At the r²SCAN+rVV10 level, barium lanthanum sulfide (BaLa2S4) (space group Cmcm, orthorhombic) shows an electric field gradient V_zz at Ba of 7.87 ×10²¹ V/m², an EFG asymmetry parameter η at the Ba site of 0.33, a Ba NQCC (absolute value) of 44.9 MHz, a highest ν_NQR(Ba) of 22.8 MHz, an electric field gradient V_zz at La of -7.18 ×10²¹ V/m² and an EFG asymmetry parameter η at the La site of 0.59.
According to r²SCAN, the Ca-Ag-Al compound Ca3AgAl3 (space group C2/m, monoclinic) has an electric field gradient V_zz at Ag of 4.89 ×10²¹ V/m² and an EFG asymmetry parameter η at the Ag site of 0.09.
According to r²SCAN+U, CuHgSe2O6 (space group P21/c, monoclinic) has an electric field gradient V_zz at Cu of -14.4 ×10²¹ V/m², an EFG asymmetry parameter η at the Cu site of 0.26, a Cu NQCC (absolute value) of 76.9 MHz and a highest ν_NQR(Cu) of 38.9 MHz.
At the r²SCAN+rVV10 level, C20H12AgN3O3 (space group P-1, triclinic) shows an electric field gradient V_zz at Ag of -15.7 ×10²¹ V/m² and an EFG asymmetry parameter η at the Ag site of 0.73.
At the r²SCAN+rVV10 level, LiCSO3F3 (space group P21/c) shows an electric field gradient V_zz at S of 1.03 ×10²¹ V/m², an EFG asymmetry parameter η at the S site of 0.89, a S NQCC (absolute value) of 1.73 MHz and a highest ν_NQR(S) of 0.971 MHz.
At the r²SCAN+rVV10 level, 2H-VS2 (space group P63/mmc) shows an electric field gradient V_zz at V of -5.98 ×10²¹ V/m², an EFG asymmetry parameter η at the V site of 0.00, a V NQCC (absolute value) of 7.51 MHz, a highest ν_NQR(V) of 1.61 MHz, an electric field gradient V_zz at S of -5.23 ×10²¹ V/m² and an EFG asymmetry parameter η at the S site of 0.00.
At the r²SCAN level, the Zr-Co-Sn compound ZrCo6Sn6 (space group P6/mmm, hexagonal) shows an electric field gradient V_zz at Zr of -0.28 ×10²¹ V/m², an EFG asymmetry parameter η at the Zr site of 0.00, a Zr NQCC (absolute value) of 1.17 MHz, a highest ν_NQR(Zr) of 0.352 MHz, an electric field gradient V_zz at Co of 5.89 ×10²¹ V/m² and an EFG asymmetry parameter η at the Co site of 0.63.
At the r²SCAN level, BaTiRuP2 (space group I-4m2) shows an electric field gradient V_zz at P of 3.78 ×10²¹ V/m² and an EFG asymmetry parameter η at the P site of 0.84.
According to r²SCAN, the Pa-Sc-Os compound PaSc2Os3 (space group P-3m1, trigonal) has an electric field gradient V_zz at Sc of -0.10 ×10²¹ V/m², an EFG asymmetry parameter η at the Sc site of 0.00, a Sc NQCC (absolute value) of 0.538 MHz and a highest ν_NQR(Sc) of 0.115 MHz.
At the r²SCAN level, Ca3In (space group P63/mmc) shows an electric field gradient V_zz at Ca of -0.47 ×10²¹ V/m², an EFG asymmetry parameter η at the Ca site of 0.27, a Ca NQCC (absolute value) of 0.464 MHz, a highest ν_NQR(Ca) of 0.099 MHz, an electric field gradient V_zz at In of -4.85 ×10²¹ V/m² and an EFG asymmetry parameter η at the In site of 0.00.
At the r²SCAN+rVV10 level, AuRhTe4 (space group P2/m) shows an electric field gradient V_zz at Rh of 2.91 ×10²¹ V/m² and an EFG asymmetry parameter η at the Rh site of 0.07.
At the r²SCAN level, the Cu-Zn-Al compound Cu6ZnAl5 (space group Immm, orthorhombic) shows an electric field gradient V_zz at Zn of -0.46 ×10²¹ V/m², an EFG asymmetry parameter η at the Zn site of 0.68, a Zn NQCC (absolute value) of 1.35 MHz and a highest ν_NQR(Zn) of 0.378 MHz.
According to r²SCAN, strontium scandium oxide (SrSc2O4) (space group Pnma, orthorhombic) has an electric field gradient V_zz at Sr of -5.13 ×10²¹ V/m², an EFG asymmetry parameter η at the Sr site of 0.75, a Sr NQCC (absolute value) of 37.9 MHz and a highest ν_NQR(Sr) of 6.01 MHz.
At the r²SCAN level, BaOs2P2 (space group I4/mmm) shows an electric field gradient V_zz at Ba of -12.3 ×10²¹ V/m², an EFG asymmetry parameter η at the Ba site of 0.00, a Ba NQCC (absolute value) of 70.0 MHz, a highest ν_NQR(Ba) of 35.0 MHz, an electric field gradient V_zz at P of -2.19 ×10²¹ V/m² and an EFG asymmetry parameter η at the P site of 0.00.
According to r²SCAN, potassium tantalum oxide (K3TaO4) (space group Fmm2, orthorhombic) has an electric field gradient V_zz at Ta of -22.3 ×10²¹ V/m², an EFG asymmetry parameter η at the Ta site of 0.10, a Ta NQCC (absolute value) of 1706 MHz and a highest ν_NQR(Ta) of 365 MHz.
At the r²SCAN level, magnesium rhodium zinc boride (Mg2Rh4Zn2B) (space group I4/mmm, tetragonal) shows an electric field gradient V_zz at Zn of -1.76 ×10²¹ V/m², an EFG asymmetry parameter η at the Zn site of 0.00, a Zn NQCC (absolute value) of 5.19 MHz, a highest ν_NQR(Zn) of 1.56 MHz, an electric field gradient V_zz at B of 1.73 ×10²¹ V/m² and an EFG asymmetry parameter η at the B site of 0.00.